{"formula": "gas-phase dissociative ionization e⁻ + ZrF3(NMe2) → ZrF3 + NMe2⁺ + 2 e⁻", "xc": "PBE0-D3(BJ)//ωB97X-D3(BJ)", "remark": "not checked against measurements; a ground state's spin is unsure; the ion is taken intact, though it has a lower isomer", "thermochemical threshold energy at 0 K [eV]": 12.44}
{"formula": "gas-phase dissociative ionization e⁻ + SnF(dmamp) → SnF⁺ + dmamp + 2 e⁻", "case": "dmamp: 1-dimethylamino-2-methyl-2-propoxo", "xc": "r2SCAN-D4//ωB97X-D3(BJ)", "remark": "not checked against measurements", "thermochemical threshold energy at 0 K [eV]": 11.36}
{"formula": "gas-phase dissociative ionization e⁻ + SiH3(SiMe3) → SiH2(SiMe3) + H⁺ + 2 e⁻", "xc": "r2SCAN-D4//ωB97X-D3(BJ)", "remark": "not checked against measurements", "thermochemical threshold energy at 0 K [eV]": 17.17}
{"formula": "the gas-phase ion-pair formation e⁻ + GeCl2(OEt) → GeCl(OEt)⁺ + Cl⁻ + e⁻", "xc": "r2SCAN-D4//ωB97X-D3(BJ)", "remark": "not checked against measurements", "thermochemical threshold energy at 0 K [eV]": 7.79}
{"formula": "TiCl(NH3) + Cl⁻ channel of DEA to gaseous TiCl2(NH3)", "xc": "B2GP-PLYP-D3(BJ)//ωB97X-D3(BJ)", "remark": "not checked against measurements; a ground state's spin is unsure", "thermochemical threshold energy at 0 K [eV]": 1.70}
{"formula": "gas-phase dissociative electron attachment e⁻ + Ni(OH)(acac) → Ni(OH)⁻ + acac", "case": "acac: acetylacetonato", "xc": "B2GP-PLYP-D3(BJ)//ωB97X-D3(BJ)", "remark": "not checked against measurements; a ground state's spin is unsure", "thermochemical threshold energy at 0 K [eV]": 3.52}
{"formula": "the gas-phase dissociative electron attachment e⁻ + SnEtCl3 → SnEtCl2 + Cl⁻", "xc": "r2SCAN-D4//ωB97X-D3(BJ)", "remark": "not checked against measurements", "thermochemical threshold energy at 0 K [eV]": 0.08}
{"formula": "gas-phase dissociative ionization e⁻ + Mo(PhEt)(CO) → Mo(PhEt)⁺ + CO + 2 e⁻", "case": "PhEt: ethylbenzene", "xc": "r2SCAN-D4//ωB97X-D3(BJ)", "remark": "not checked against measurements", "thermochemical threshold energy at 0 K [eV]": 8.11}
{"formula": "gas-phase dissociative ionization e⁻ + RhCp(CO) → RhCp + CO⁺ + 2 e⁻", "xc": "ωB97M-V//ωB97X-D3(BJ)", "remark": "not checked against measurements; a ground state's spin is unsure", "thermochemical threshold energy at 0 K [eV]": 15.91}
{"formula": "gas-phase dissociative electron attachment e⁻ + Nb(O)Me → NbO + CH3⁻", "xc": "ωB97M-V//ωB97X-D3(BJ)", "remark": "not checked against measurements", "thermochemical threshold energy at 0 K [eV]": 2.57}
{"formula": "the gas-phase dissociative ionization e⁻ + SnMe3(NSi2H6) → SnMe3 + NSi2H6⁺ (rearranged) + 2 e⁻", "xc": "B2GP-PLYP-D3(BJ)//ωB97X-D3(BJ)", "remark": "not checked against measurements", "thermochemical threshold energy at 0 K [eV]": 9.58}
{"formula": "gas-phase electron-impact dissociative ionization e + LaOF → LaF⁺ + O + 2e", "xc": "CCSD(T)//ωB97X-D3(BJ)", "remark": "not checked against measurements", "thermochemical threshold energy at 0 K [eV]": 12.98}
{"formula": "the gas-phase dissociative electron attachment e⁻ + TeMeCl → TeMe⁻ + Cl", "xc": "PBE0-D3(BJ)//ωB97X-D3(BJ)", "remark": "not checked against measurements", "thermochemical threshold energy at 0 K [eV]": 1.04}
{"formula": "dissociative electron ionisation of isolated BCl2(PH3) (products: BCl2, PH3⁺, 2 e⁻)", "xc": "B2GP-PLYP-D3(BJ)//ωB97X-D3(BJ)", "remark": "not checked against measurements", "thermochemical threshold energy at 0 K [eV]": 10.55}
{"formula": "gas-phase dissociative ionization e⁻ + Zr(iPr)(OMe)3 → Zr(OMe)3 + iPr⁺ + 2 e⁻", "xc": "ωB97M-V//ωB97X-D3(BJ)", "remark": "not checked against measurements", "thermochemical threshold energy at 0 K [eV]": 9.90}
{"formula": "the gas-phase ion-pair formation e⁻ + As(tBu)Cl2 → AsCl2⁻ + tBu⁺ + e⁻", "xc": "ωB97M-V//ωB97X-D3(BJ)", "remark": "not checked against measurements; a ground state's spin is unsure", "thermochemical threshold energy at 0 K [eV]": 7.32}